DFT results

| Compound | Symmetry | System | Functional | Thermoelectric power for 10¹⁹ electrons/cm³ at 900 K in the DOS scattering model [uV/K] | Thermoelectric power for 10¹⁹ holes/cm³ at 900 K in the DOS scattering model [uV/K] |
|---|---|---|---|---|---|
| sulvanite-type copper tantalum telluride | - | temperature: 900, bands: hse06, doping: 19 | Boltzmann transport with scattering in proportion to the density of states (r2SCAN's bands fitted to HSE06's, with spin-orbit coupling) | -493 | 345 |
| AuInSiTe4 | I-4 | temperature: 900, bands: hse06, doping: 19 | Boltzmann transport with scattering in proportion to the density of states (r2SCAN's bands fitted to HSE06's, with spin-orbit coupling) | -240 | 352 |
| ordered Mg₃As₁.₅P₀.₅ | P3̄m1, #164 | temperature: 900, bands: hse06, doping: 19 | Boltzmann transport with scattering in proportion to the density of states (r2SCAN's bands fitted to HSE06's, with spin-orbit coupling) | -369 | 306 |
| PbSn₃Se₄ | P2₁/m, #11 | temperature: 900, bands: hse06, doping: 19 | Boltzmann transport with scattering in proportion to the density of states (r2SCAN's bands fitted to HSE06's, with spin-orbit coupling) | -326 | 374 |